Q: What does GGA-PBEsol give for Ba$_{2}$HfZrO$_{6}$ (P4/mmm, no. 123)?
A: The static dielectric constant κ is 45.9.